Calculated properties

Hf$_2$ZnMgN$_4$ (C2, #5) | SevenNet-0+D3(BJ) (machine-learned potential) | energy relative to the composition-weighted average of ZnHfN$_2$ and MgHfN$_2$ in their I-42d forms 2.750 meV per atom